Within r2SCAN+rVV10 shifted to the HSE06 gap, C7H14ClNO6 (P-1, #2) is found to have a direct-transition absorption onset at α = 1 × 10⁴ cm⁻¹ of 5.58 eV, a computed absorption onset energy minus bandgap of 0.05 eV, a direct-transition absorption onset at α = 10 × 10⁴ cm⁻¹ of 6.98 eV, an α_dir(589 nm) of 0.00 per μm and a limiting efficiency of a 0.5-micrometre-thick solar cell based on the direct absorption spectrum of 0.0 %.
Within r2SCAN shifted to the HSE06 gap, ZnVO(AsO4) (Pnma) is found to have a direct-transition absorption onset at α = 1 × 10⁴ cm⁻¹ of 3.88 eV, a computed absorption onset energy minus bandgap of 0.77 eV, a direct-transition absorption onset at α = 10 × 10⁴ cm⁻¹ of 4.70 eV, an α_dir(589 nm) of 0.00 per μm and a limiting efficiency of a 0.5-micrometre-thick solar cell based on the direct absorption spectrum of 0.5 %.
cadmium hydroxide bromide (P63mc, #186) was studied in r2SCAN+rVV10 shifted to the HSE06 gap, where its direct-transition absorption onset at α = 1 × 10⁴ cm⁻¹ equals 3.07 eV, its computed absorption onset energy minus bandgap equals 0.17 eV, its direct-transition absorption onset at α = 10 × 10⁴ cm⁻¹ equals 4.93 eV, its α_dir(589 nm) equals 0.00 per μm and its limiting efficiency of a 0.5-micrometre-thick solar cell based on the direct absorption spectrum equals 3.7 %.
Within r2SCAN shifted to the HSE06 gap, Al3F12K2Rb (R-3m, #166) is found to have a direct-transition absorption onset at α = 1 × 10⁴ cm⁻¹ of 8.97 eV, a computed absorption onset energy minus bandgap of 0.04 eV, a direct-transition absorption onset at α = 10 × 10⁴ cm⁻¹ of 10.46 eV, an α_dir(589 nm) of 0.00 per μm and a limiting efficiency of a 0.5-micrometre-thick solar cell based on the direct absorption spectrum of 0.0 %.
Within r2SCAN+rVV10 shifted to the HSE06 gap, C16H13BrN2O3 (Cc, #9) is found to have a direct-transition absorption onset at α = 1 × 10⁴ cm⁻¹ of 3.34 eV, a computed absorption onset energy minus bandgap of 0.14 eV, a direct-transition absorption onset at α = 10 × 10⁴ cm⁻¹ of 3.34 eV, an α_dir(589 nm) of 0.00 per μm and a limiting efficiency of a 0.5-micrometre-thick solar cell based on the direct absorption spectrum of 2.0 %.
Within r2SCAN+rVV10 shifted to the HSE06 gap, CsFS2Th (P21/m, #11) is found to have a direct-transition absorption onset at α = 1 × 10⁴ cm⁻¹ of 4.13 eV, a computed absorption onset energy minus bandgap of 0.24 eV, a direct-transition absorption onset at α = 10 × 10⁴ cm⁻¹ of 4.31 eV, an α_dir(589 nm) of 0.00 per μm and a limiting efficiency of a 0.5-micrometre-thick solar cell based on the direct absorption spectrum of 0.0 %.
AlBeH6K (P312, #149) was studied in r2SCAN shifted to the HSE06 gap, where its direct-transition absorption onset at α = 1 × 10⁴ cm⁻¹ equals 5.15 eV, its computed absorption onset energy minus bandgap equals 1.49 eV, its direct-transition absorption onset at α = 10 × 10⁴ cm⁻¹ equals 5.48 eV, its α_dir(589 nm) equals 0.00 per μm and its limiting efficiency of a 0.5-micrometre-thick solar cell based on the direct absorption spectrum equals 0.0 %.
Within r2SCAN shifted to the HSE06 gap, LiAgZrF6 (P-31c) is found to have a direct-transition absorption onset at α = 1 × 10⁴ cm⁻¹ of 6.07 eV, a computed absorption onset energy minus bandgap of 0.63 eV, a direct-transition absorption onset at α = 10 × 10⁴ cm⁻¹ of 6.35 eV, an α_dir(589 nm) of 0.00 per μm and a limiting efficiency of a 0.5-micrometre-thick solar cell based on the direct absorption spectrum of 0.0 %.
Cl8Li2Mg3 (C2/m, #12) was studied in r2SCAN shifted to the HSE06 gap, where its direct-transition absorption onset at α = 1 × 10⁴ cm⁻¹ equals 6.95 eV, its computed absorption onset energy minus bandgap equals 0.09 eV, its direct-transition absorption onset at α = 10 × 10⁴ cm⁻¹ equals 7.73 eV, its α_dir(589 nm) equals 0.00 per μm and its limiting efficiency of a 0.5-micrometre-thick solar cell based on the direct absorption spectrum equals 0.0 %.
Within r2SCAN+rVV10 shifted to the HSE06 gap, CsCu2I4K (I222, #23) is found to have a direct-transition absorption onset at α = 1 × 10⁴ cm⁻¹ of 3.82 eV, a computed absorption onset energy minus bandgap of 0.10 eV, a direct-transition absorption onset at α = 10 × 10⁴ cm⁻¹ of 3.89 eV, an α_dir(589 nm) of 0.00 per μm and a limiting efficiency of a 0.5-micrometre-thick solar cell based on the direct absorption spectrum of 0.2 %.
ZnPuF5 (C2/c) was studied in r2SCAN shifted to the HSE06 gap, where its direct-transition absorption onset at α = 1 × 10⁴ cm⁻¹ equals 5.27 eV, its computed absorption onset energy minus bandgap equals 1.39 eV, its direct-transition absorption onset at α = 10 × 10⁴ cm⁻¹ equals 7.30 eV, its α_dir(589 nm) equals 0.00 per μm and its limiting efficiency of a 0.5-micrometre-thick solar cell based on the direct absorption spectrum equals 0.0 %.
C7H4N2F2 (P-1, #2) was studied in r2SCAN+rVV10 shifted to the HSE06 gap, where its direct-transition absorption onset at α = 1 × 10⁴ cm⁻¹ equals 4.76 eV, its computed absorption onset energy minus bandgap equals 0.10 eV, its direct-transition absorption onset at α = 10 × 10⁴ cm⁻¹ equals 5.34 eV, its α_dir(589 nm) equals 0.00 per μm and its limiting efficiency of a 0.5-micrometre-thick solar cell based on the direct absorption spectrum equals 0.0 %.
Cs2Mn(SeO4)2·6H2O (P21/c, #14) was studied in r2SCAN+U shifted to the HSE06 gap, where its direct-transition absorption onset at α = 1 × 10⁴ cm⁻¹ equals 6.78 eV, its computed absorption onset energy minus bandgap equals 2.44 eV, its direct-transition absorption onset at α = 10 × 10⁴ cm⁻¹ equals 7.27 eV, its α_dir(589 nm) equals 0.00 per μm and its limiting efficiency of a 0.5-micrometre-thick solar cell based on the direct absorption spectrum equals 0.0 %.
BaCl6Np (R-3, #148) was studied in r2SCAN+rVV10 shifted to the HSE06 gap, where its direct-transition absorption onset at α = 1 × 10⁴ cm⁻¹ equals 3.71 eV, its computed absorption onset energy minus bandgap equals 0.11 eV, its direct-transition absorption onset at α = 10 × 10⁴ cm⁻¹ equals 4.82 eV, its α_dir(589 nm) equals 0.00 per μm and its limiting efficiency of a 0.5-micrometre-thick solar cell based on the direct absorption spectrum equals 0.3 %.
Br4Cu2RbTl (I222, #23) was studied in r2SCAN shifted to the HSE06 gap + spin-orbit coupling, where its direct-transition absorption onset at α = 1 × 10⁴ cm⁻¹ equals 3.69 eV, its computed absorption onset energy minus bandgap equals 0.31 eV, its direct-transition absorption onset at α = 10 × 10⁴ cm⁻¹ equals 3.94 eV, its α_dir(589 nm) equals 0.00 per μm and its limiting efficiency of a 0.5-micrometre-thick solar cell based on the direct absorption spectrum equals 0.9 %.
Within r2SCAN shifted to the HSE06 gap, cesium monouranate (I4/mmm, #139) is found to have a direct-transition absorption onset at α = 1 × 10⁴ cm⁻¹ of 4.56 eV, a computed absorption onset energy minus bandgap of 0.90 eV, a direct-transition absorption onset at α = 10 × 10⁴ cm⁻¹ of 4.60 eV, an α_dir(589 nm) of 0.00 per μm and a limiting efficiency of a 0.5-micrometre-thick solar cell based on the direct absorption spectrum of 0.0 %.
Br2RbTl (P4/mmm, #123) was studied in r2SCAN+rVV10 shifted to the HSE06 gap, where its direct-transition absorption onset at α = 1 × 10⁴ cm⁻¹ equals 3.61 eV, its computed absorption onset energy minus bandgap equals 0.90 eV, its direct-transition absorption onset at α = 10 × 10⁴ cm⁻¹ equals 4.13 eV, its α_dir(589 nm) equals 0.00 per μm and its limiting efficiency of a 0.5-micrometre-thick solar cell based on the direct absorption spectrum equals 0.7 %.
Within r2SCAN+rVV10 shifted to the HSE06 gap, Cl8Cs6Sn (R-3, #148) is found to have a direct-transition absorption onset at α = 1 × 10⁴ cm⁻¹ of 4.73 eV, a computed absorption onset energy minus bandgap of 0.00 eV, a direct-transition absorption onset at α = 10 × 10⁴ cm⁻¹ of 4.79 eV, an α_dir(589 nm) of 0.00 per μm and a limiting efficiency of a 0.5-micrometre-thick solar cell based on the direct absorption spectrum of 0.0 %.
C13H11N3O5 (P21, #4) was studied in r2SCAN+rVV10 shifted to the HSE06 gap, where its direct-transition absorption onset at α = 1 × 10⁴ cm⁻¹ equals 3.27 eV, its computed absorption onset energy minus bandgap equals 0.01 eV, its direct-transition absorption onset at α = 10 × 10⁴ cm⁻¹ equals 4.04 eV, its α_dir(589 nm) equals 0.00 per μm and its limiting efficiency of a 0.5-micrometre-thick solar cell based on the direct absorption spectrum equals 0.9 %.
Within r2SCAN shifted to the HSE06 gap, LuNa9S12Si4 (C2, #5) is found to have a direct-transition absorption onset at α = 1 × 10⁴ cm⁻¹ of 4.10 eV, a computed absorption onset energy minus bandgap of 0.28 eV, a direct-transition absorption onset at α = 10 × 10⁴ cm⁻¹ of 4.85 eV, an α_dir(589 nm) of 0.00 per μm and a limiting efficiency of a 0.5-micrometre-thick solar cell based on the direct absorption spectrum of 0.0 %.
Within r2SCAN shifted to the HSE06 gap + spin-orbit coupling, Ra2HOAt (C2/m) is found to have a direct-transition absorption onset at α = 1 × 10⁴ cm⁻¹ of 3.54 eV, a computed absorption onset energy minus bandgap of 0.07 eV, a direct-transition absorption onset at α = 10 × 10⁴ cm⁻¹ of 3.96 eV, an α_dir(589 nm) of 0.00 per μm and a limiting efficiency of a 0.5-micrometre-thick solar cell based on the direct absorption spectrum of 1.1 %.
CsEuO8Se2 (R-3, #148) was studied in r2SCAN shifted to the HSE06 gap, where its direct-transition absorption onset at α = 1 × 10⁴ cm⁻¹ equals 3.40 eV, its computed absorption onset energy minus bandgap equals 0.04 eV, its direct-transition absorption onset at α = 10 × 10⁴ cm⁻¹ equals 3.75 eV, its α_dir(589 nm) equals 0.00 per μm and its limiting efficiency of a 0.5-micrometre-thick solar cell based on the direct absorption spectrum equals 1.3 %.
Within r2SCAN shifted to the HSE06 gap, CaMg3GeN4 (I41/a) is found to have a direct-transition absorption onset at α = 1 × 10⁴ cm⁻¹ of 3.51 eV, a computed absorption onset energy minus bandgap of 0.11 eV, a direct-transition absorption onset at α = 10 × 10⁴ cm⁻¹ of 4.34 eV, an α_dir(589 nm) of 0.00 per μm and a limiting efficiency of a 0.5-micrometre-thick solar cell based on the direct absorption spectrum of 1.1 %.
Within r2SCAN+rVV10 shifted to the HSE06 gap, C13H14O3S (P-1, #2) is found to have a direct-transition absorption onset at α = 1 × 10⁴ cm⁻¹ of 4.45 eV, a computed absorption onset energy minus bandgap of 0.04 eV, a direct-transition absorption onset at α = 10 × 10⁴ cm⁻¹ of 4.50 eV, an α_dir(589 nm) of 0.00 per μm and a limiting efficiency of a 0.5-micrometre-thick solar cell based on the direct absorption spectrum of 0.0 %.
Cl2I3Na2Rb3 (I4/mmm, #139) was studied in r2SCAN shifted to the HSE06 gap + spin-orbit coupling, where its direct-transition absorption onset at α = 1 × 10⁴ cm⁻¹ equals 4.52 eV, its computed absorption onset energy minus bandgap equals 0.08 eV, its direct-transition absorption onset at α = 10 × 10⁴ cm⁻¹ equals 5.63 eV, its α_dir(589 nm) equals 0.00 per μm and its limiting efficiency of a 0.5-micrometre-thick solar cell based on the direct absorption spectrum equals 0.0 %.
BaO2 (Cmce) was studied in r2SCAN shifted to the HSE06 gap, where its direct-transition absorption onset at α = 1 × 10⁴ cm⁻¹ equals 4.57 eV, its computed absorption onset energy minus bandgap equals 0.18 eV, its direct-transition absorption onset at α = 10 × 10⁴ cm⁻¹ equals 5.13 eV, its α_dir(589 nm) equals 0.00 per μm and its limiting efficiency of a 0.5-micrometre-thick solar cell based on the direct absorption spectrum equals 0.0 %.
Within r2SCAN shifted to the HSE06 gap, Ca2Na3PaS6 (C2/m, #12) is found to have a direct-transition absorption onset at α = 1 × 10⁴ cm⁻¹ of 3.53 eV, a computed absorption onset energy minus bandgap of 0.07 eV, a direct-transition absorption onset at α = 10 × 10⁴ cm⁻¹ of 3.83 eV, an α_dir(589 nm) of 0.00 per μm and a limiting efficiency of a 0.5-micrometre-thick solar cell based on the direct absorption spectrum of 0.9 %.
Within r2SCAN shifted to the HSE06 gap + spin-orbit coupling, Cs3Pb2Cl4F3 (Imm2) is found to have a direct-transition absorption onset at α = 1 × 10⁴ cm⁻¹ of 3.15 eV, a computed absorption onset energy minus bandgap of 0.06 eV, a direct-transition absorption onset at α = 10 × 10⁴ cm⁻¹ of 3.88 eV, an α_dir(589 nm) of 0.00 per μm and a limiting efficiency of a 0.5-micrometre-thick solar cell based on the direct absorption spectrum of 3.0 %.
CdFeI4 (I-4, #82) was studied in r2SCAN+U+rVV10 shifted to the HSE06 gap, where its direct-transition absorption onset at α = 1 × 10⁴ cm⁻¹ equals 3.34 eV, its computed absorption onset energy minus bandgap equals 0.21 eV, its direct-transition absorption onset at α = 10 × 10⁴ cm⁻¹ equals 3.69 eV, its α_dir(589 nm) equals 0.00 per μm and its limiting efficiency of a 0.5-micrometre-thick solar cell based on the direct absorption spectrum equals 2.1 %.
Within r2SCAN+U shifted to the HSE06 gap, CaMnO8P2 (P-3, #147) is found to have a direct-transition absorption onset at α = 1 × 10⁴ cm⁻¹ of 3.35 eV, a computed absorption onset energy minus bandgap of 0.08 eV, a direct-transition absorption onset at α = 10 × 10⁴ cm⁻¹ of 3.44 eV, an α_dir(589 nm) of 0.00 per μm and a limiting efficiency of a 0.5-micrometre-thick solar cell based on the direct absorption spectrum of 1.9 %.
Within r2SCAN shifted to the HSE06 gap, CdH6Na4 (Cc, #9) is found to have a direct-transition absorption onset at α = 1 × 10⁴ cm⁻¹ of 5.34 eV, a computed absorption onset energy minus bandgap of 0.20 eV, a direct-transition absorption onset at α = 10 × 10⁴ cm⁻¹ of 5.50 eV, an α_dir(589 nm) of 0.00 per μm and a limiting efficiency of a 0.5-micrometre-thick solar cell based on the direct absorption spectrum of 0.0 %.
Within r2SCAN+rVV10 shifted to the HSE06 gap, C8H15B9O2Ru (P21, #4) is found to have a direct-transition absorption onset at α = 1 × 10⁴ cm⁻¹ of 4.30 eV, a computed absorption onset energy minus bandgap of 0.06 eV, a direct-transition absorption onset at α = 10 × 10⁴ cm⁻¹ of 4.42 eV, an α_dir(589 nm) of 0.00 per μm and a limiting efficiency of a 0.5-micrometre-thick solar cell based on the direct absorption spectrum of 0.0 %.